Calculated properties

Crystal & Symmetry & System & Functional & Mean atomic volume [Å³/atom] \\
\hline
NiSbSn & R-3m, rhombohedral & (0001) in-plane biaxial strain of -1% & PET-OMAD-S (machine-learned potential) & 20.5 \\
In$_2$PdAu$_3$Sn$_3$ & P3m1, trigonal & - & r²SCAN & 23.2 \\
BaLaMn$_2$S$_5$ & P4/mmm, tetragonal & (001) in-plane biaxial strain of +0.75% & MACE-MPA-0 (machine-learned potential) & 23.3 \\
SrAsH & R3m, rhombohedral & (0001) in-plane biaxial strain of +1.5% & r2SCAN-L & 22.5 \\